Computed values

| Formula | Space group | Functional | Result |
|---|---|---|---|
| LiZnPSe4 | I-4, #82 | DFT-PBEsol | elastic constant C13 22.70 GPa; elastic constant C33 35.08 GPa; elastic constant C44 16.99 GPa; Poisson's ratio (Hill average) 0.305; longitudinal speed of sound in a polycrystal 3.182 km/s; transverse speed of sound in a polycrystal 1.684 km/s |
| WPd2 | Immm | PET-MAD-S 1.6 (machine-learned potential) | shear modulus (Hill average) 99.21 GPa; Young's modulus (Hill average) 260.1 GPa; Poisson's ratio (Hill average) 0.311; longitudinal speed of sound in a polycrystal 4.952 km/s; transverse speed of sound in a polycrystal 2.595 km/s; elastic Debye temperature 351.2 K |